Within r²SCAN, PbRe$_{2}$O$_{6}$ in R-3m is found to have a states at Fermi level with spin-orbit coupling of 0.32 per eV per atom.